[r2SCAN ΔSCF on r2SCAN+rVV10 geometries] amorphous InGaZnO4 with 6.9 OH per nm², Si atom (bonded to 2 H and 2 Cl, and to O of the surface) of intact adsorbed SiH2Cl2, coverage 0.86 per nm² (remark: its lab check passed, but had no case like this; one small patch, and a learned potential made the glass; the surface is metastable, as it has a lower form; at best metastable, as a reacted form is lower): core-level Si 2p3/2 binding energy (from the vacuum level of the adsorbate-free surface, calibrated to one measured line) = 107.10 eV
[optB88-vdW//rev-vdW-DF2] adsorbed NH2 on Mo(110) with preadsorbed C6H6 at 1.7 per nm², lateral cell area: 1.75 nm² (remark: the same calculation in rev-vdW-DF2 missed its lab check on clean surfaces): formation energy (against NH3(g) and H2(g)) = -1.18 eV
[HSE] V_O defect in the interface region of a-HfO2 on a-SiO2, 0.3 Å deep in the a-HfO2 layer measured from interface 1, bonded to 1 Hf and 1 Si (remark: one site in one model): net spin moment (charge state +1) = 1 μB, shortest distance across the vacancy, Si-Hf (charge state +1) = 3.29 Å, largest Hirshfeld spin of one atom, on Si (charge state +1) = 0.51 μB
[r²SCAN] bcc W(110) with 15.8 O atoms per nm², deposited at random and annealed, mean of 2 samples, 114 Å² surface cell: mean W-O bond length between added atoms and the substrate = 2.06 Å
[ωB97M-V without VV10//ωB97X-D3(BJ)] gaseous TiCl2(NH2)2, name: diamidodichlorotitanium (remark: not checked against measurements): mean static electronic polarizability = 12.7 Å³
[r2SCAN+rVV10] initially bare bixbyite Y2O3(111), after adsorbing 3.1 HF per nm², 1.94 nm² cell: mean Bader charge (added H bonded to 1 O) = 0.56 e, mean H-O bond length (added H bonded to 1 O) = 0.962 Å
[HSE] zinc-blende GaAs [F-43m], Re on Ga's site, net spin 1 μB at charge +1 and 0 μB at charge 0 (remark: such barriers missed their lab check, and real ones can be far lower): classical capture barrier from the configuration-coordinate curves (hole capture at charge 0) = 0.15 eV, Marcus capture barrier (hole capture at charge 0) = 0.14 eV
[r2SCAN-D4//ωB97X-D3(BJ)] CoF(CO)⁻ formation through loss of neutral CO in DEA to gaseous CoF(CO)2 (remark: not checked against measurements): thermochemical threshold energy at 0 K = -0.58 eV